First-principles data

| Compound | Symmetry | Functional | Result |
|---|---|---|---|
| hexagonal LaCu₃Zn₂ | P6/mmm, hexagonal | DFT (r2SCAN) | La 5d orbital occupancy per atom 2.8; centroid of the occupied La 5d PDOS (E_F = 0) -2.31 eV; La 4f orbital occupancy per atom 0.2; centroid of the occupied La 4f PDOS (E_F = 0) -2.02 eV; Cu 3d orbital occupancy per atom 9.8; centroid of the occupied Cu 3d PDOS (E_F = 0) -3.06 eV |
| orthorhombic FeS | Cmme, orthorhombic | r2SCAN+rVV10 | Fe 3d orbital occupancy per atom 6.5; barycentre of the filled part of the Fe 3d band referenced to the valence band edge E_v -3.08 eV; S 3p orbital occupancy per atom 4.7; barycentre of the filled part of the S 3p band referenced to the valence band edge E_v -4.30 eV |
| orthorhombic C₆H₃I₃ | P2₁2₁2₁, orthorhombic | r2SCAN+rVV10 | C 2p orbital occupancy per atom 3.1; H 1s orbital occupancy per atom 0.7; barycentre of the filled part of the H 1s band referenced to the valence band edge E_v -5.87 eV; I 5p orbital occupancy per atom 5.0; barycentre of the filled part of the I 5p band referenced to the valence band edge E_v -1.62 eV |
| orthorhombic Sc₃Bi₂Sb | Immm, orthorhombic | r2SCAN+rVV10 | Sb 5s orbital occupancy per atom 1.6; centroid of the occupied Sb 5s PDOS (E_F = 0) -9.52 eV; Sb 5p orbital occupancy per atom 4.0; centroid of the occupied Sb 5p PDOS (E_F = 0) -2.67 eV |
| monoclinic BiScO₃ | C2/m, monoclinic | DFT (r2SCAN) | O 2p orbital occupancy per atom 5.0; barycentre of the filled part of the O 2p band referenced to the valence band edge E_v -2.61 eV |
| cubic Fr₆BaCl₈ | Fm3̄m, cubic | r2SCAN+rVV10 | Ba 5p orbital occupancy per atom 6.0; barycentre of the filled part of the Ba 5p band referenced to the valence band edge E_v -10.07 eV; Cl 3p orbital occupancy per atom 5.8; barycentre of the filled part of the Cl 3p band referenced to the valence band edge E_v -0.45 eV |
| monoclinic Rh₄Zn₅Ge | C2/m, monoclinic | DFT (r2SCAN) | Ge 4p orbital occupancy per atom 3.1; centroid of the occupied Ge 4p PDOS (E_F = 0) -4.66 eV |
| tetragonal Ba₂IrZn₃Sn₄ | P4̄m2, tetragonal | DFT (r2SCAN) | Ba 5p orbital occupancy per atom 6.0; centroid of the occupied Ba 5p PDOS (E_F = 0) -13.68 eV; Ir 5d orbital occupancy per atom 8.4; centroid of the occupied Ir 5d PDOS (E_F = 0) -2.04 eV; Zn 3d orbital occupancy per atom 10; centroid of the occupied Zn 3d PDOS (E_F = 0) -7.67 eV |